Computed values

When a carbon–carbon defect pair (C_N–C_N) in hexagonal boron nitride (at the measured lattice, charge +1, spin 1/2, about C2v symmetry, nucleus: B with 2 N at 1.42 to 1.43 Å and 1 C at 1.52 Å, 1.52 Å from the atom with the most spin, mean of 2 alike) is calculated with r2SCAN on HSE06 geometries (remark: in a test radical the isotropic part was over 25% off the all-electron value), the a_iso(¹¹B) is -9.37 MHz and the ¹¹B anisotropic hyperfine constant b (A∥ = a + 2b) is -0.89 MHz.